When a near-interface Si vacancy in SiO2/Si(111) (4.9 Å into the Si from interface 1, Si coordination 4) is calculated with HSE06 (remark: one site in one model), the net spin moment (charge state 0) is 0.00 μB and the shortest distance across the vacancy, Si-Si (charge state 0) is 2.74 Å.
We ran HSE06 on F_S in free-standing monolayer penta-PdS2 (remark: such sites, shapes and spins missed their lab check) and found that its net spin moment (charge -1) is 0.0 μB, its distance from the F atom to its nearest neighbour, Pd (charge -1) is 2.08 Å and its Bader charge of the F atom (charge -1) is -0.68 e.
When O vacancy with 2 added H atoms near the monoclinic HfO2(001)/amorphous SiO2 interface (in the amorphous SiO2, 2.0 Å away from interface 1) is calculated with HSE06 (remark: one site in one model), the net spin moment (charge state 0) is 0.00 μB.
We ran HSE06 on a 2H-decorated Si vacancy near the Si2N2O/Si(001) interface (d_int = 3.5 Å (in Si, from interface #1)) (remark: one site in one model) and found that its net spin moment (charge state -2) is 0.00 μB.
We ran HSE06 on the N_O point defect near the interface of SiO2 on Si3N4 (within a-SiO2, 5.2 Å beyond interface 2, first shell of 2 Si) (remark: one site in one model) and found that its net spin moment (charge state -1) is 0.00 μB, its length of the N atom's shortest bond, to Si (charge state -1) is 1.734 Å and its intrinsic atomic orbital (IAO) charge of the N atom (charge state -1) is -1.14 e.
When As on Si's site near the interface of Si4O5N2 on Si(001) (1.6 Å into the amorphous Si4O5N2 from interface 2, at a site bonded to 1 N + 3 O) is calculated with HSE06 (remark: one site in one model), the net spin moment (charge state 0) is 1 μB, the length of the As atom's shortest bond, to O (charge state 0) is 1.779 Å, the intrinsic atomic orbital (IAO) charge of the As atom (charge state 0) is 1.23 e and the largest Hirshfeld spin of one atom, on Si (charge state 0) is 0.45 μB.
When a vacant O site near the amorphous Al2O3/monolayer MoS2 interface (within a-Al2O3, 2.8 Å beyond interface 2, first shell of 3 Al) is calculated with HSE06+D3(BJ) (remark: one site in one model), the net spin moment (charge state 0) is 0.00 μB and the shortest distance across the vacancy, Al-Al (charge state 0) is 3.10 Å.
We ran HSE06 on As on Si's site near the interface of SiO2 on Si0.75Ge0.25(001) strained to Si (within a-SiO2, 1.2 Å beyond interface 1, first shell of 4 O) (remark: one site in one model) and found that its net spin moment (charge state 0) is 1 μB, its length of the As atom's shortest bond, to O (charge state 0) is 1.765 Å, its intrinsic atomic orbital (IAO) charge of the As atom (charge state 0) is 1.34 e and its largest Hirshfeld spin of one atom, on Si (charge state 0) is 0.49 μB.
When an adatom of Nb on free-standing monolayer 2H-MoS2 is calculated with HSE06 (remark: the same atoms are lower as another defect; such sites, shapes and spins missed their lab check), the net spin moment (charge -1) is 4 μB, the distance from the Nb atom to its nearest neighbour, S (charge -1) is 2.29 Å, the height of the Nb atom above the sheet's outer atomic plane (charge -1) is 1.31 Å and the Bader charge of the Nb atom (charge -1) is 1.06 e.
We ran HSE06 on an O vacancy with added F near the interface of SiO2 on the (11-20) face of 4H-SiC (in the amorphous SiO2, 0.6 Å away from interface 1) (remark: one site in one model) and found that its net spin moment (charge state 0) is 1 μB, its length of the F atom's shortest bond, to Si (charge state 0) is 1.598 Å, its intrinsic atomic orbital (IAO) charge of the F atom (charge state 0) is -0.51 e and its largest Hirshfeld spin of one atom, on Si (charge state 0) is 0.48 μB.
We ran HSE06 on a Ga vacancy near the interface of pseudomorphic Al0.5Ga0.5N on GaN(0001) (1.6 Å into the GaN from interface 2, the N face, (000-1), of GaN against Al0.5Ga0.5N, at a site bonded to 4 N) (remark: one site in one model; the defect moves or rebonds away from this site) and found that its net spin moment (charge state +2) is 1 μB, its shortest distance across the vacancy, N-N (charge state +2) is 1.43 Å and its largest Hirshfeld spin of one atom, on N (charge state +2) is 0.59 μB.
We ran HSE06 on a Ge dangling bond (backed by three Ge) with added F near the interface of GeO2 on Ge(001) (model 2) (d_int = 0.0 Å (in Ge, from interface #2)) (remark: one site in one model) and found that its net spin moment (charge state 0) is 0.00 μB, its length of the F atom's shortest bond, to Ge (charge state 0) is 1.735 Å and its intrinsic atomic orbital (IAO) charge of the F atom (charge state 0) is -0.50 e.